Computed values

We ran LAK on r2SCAN geometries on an O atom (neighbours Zn at 1.94 Å (which has 4 O), Zn at 1.95 Å (4 O), Zn at 2.01 Å (4 O), Zn at 2.03 Å (4 O); 2.41 Å from the defect) at interstitial H (charge 0; as H on metal; nearest metals Zn at 1.7 Å, Zn at 1.7 Å, Zn at 2.5 Å, Zn at 2.9 Å and Zn at 3.0 Å) in non-crystalline In-Zn oxide of metal composition In:Zn = 1:5 (remark: a learned potential made the glass; the structure isn't a minimum in HSE06; this form is never the stable one in HSE06) and found that its ¹⁷O Fermi contact term is -31.7 MHz, its ¹⁷O hyperfine principal value (smallest in magnitude) is -14.0 MHz, its ¹⁷O hyperfine coupling A$_{yy}$ (intermediate-magnitude principal value) is -14.2 MHz and its ¹⁷O hyperfine principal value (largest in magnitude) is -66.9 MHz. When an O atom (neighbours Ga at 1.87 Å (which has 4 O), Ga at 1.89 Å (3 O), Ga at 1.93 Å (4 O); 2.81 Å from the defect) at an O vacancy (charge +1; the missing O was bonded to 2 Ga and 1 Zn; nearest metals Ga at 1.8 Å, Zn at 2.1 Å, Ga at 2.6 Å, Zn at 3.2 Å and Ga at 3.5 Å) in non-crystalline Ga-Zn oxide of metal composition Ga:Zn = 1:1 is calculated with r2SCAN meta-GGA (remark: not checked against measurements; a learned potential made the glass; this form is never the stable one in HSE06), the ¹⁷O Fermi contact term is -59.5 MHz, the ¹⁷O hyperfine principal value (smallest in magnitude) is -51.1 MHz, the ¹⁷O hyperfine coupling A$_{yy}$ (intermediate-magnitude principal value) is -51.4 MHz and the ¹⁷O hyperfine principal value (largest in magnitude) is -76.2 MHz. We ran LAK on r2SCAN geometries on an O atom (neighbours Ga at 1.80 Å (which has 5 O), Ga at 1.86 Å (4 O), In at 2.07 Å (4 O); 3.74 Å from the defect) at an O vacancy holding one H (charge 0; as H on metal; the missing O was bonded to 3 In; nearest metals In at 1.9 Å, In at 2.1 Å, Ga at 3.2 Å, In at 3.3 Å and In at 3.5 Å) in non-crystalline In-Ga oxide of metal composition In:Ga = 1:1 (remark: not checked against measurements; a learned potential made the glass; it may ionize in a larger cell; this form is never the stable one in HSE06) and found that its ¹⁷O Fermi contact term is -57.9 MHz, its ¹⁷O hyperfine principal value (smallest in magnitude) is -47.3 MHz, its ¹⁷O hyperfine coupling A$_{yy}$ (intermediate-magnitude principal value) is -47.9 MHz and its ¹⁷O hyperfine principal value (largest in magnitude) is -78.5 MHz. When an O atom (neighbours Zn at 2.05 Å (which has 4 O), In at 2.09 Å (5 O), In at 2.19 Å (4 O); 2.15 Å from the defect) at an O vacancy (charge +1; the missing O was bonded to 4 In; nearest metals In at 1.7 Å, In at 2.2 Å, In at 2.3 Å, In at 2.4 Å and Zn at 3.7 Å) in amorphous In-Ga-Zn-O (In:Ga:Zn = 5:1:6) is calculated with HSE06 on r2SCAN geometries (remark: not checked against measurements; a learned potential made the glass; it may ionize in a larger cell; this form is never the stable one in HSE06), the ¹⁷O Fermi contact term is -94.0 MHz, the ¹⁷O hyperfine principal value (smallest in magnitude) is -83.0 MHz, the ¹⁷O hyperfine coupling A$_{yy}$ (intermediate-magnitude principal value) is -83.0 MHz and the ¹⁷O hyperfine principal value (largest in magnitude) is -117 MHz.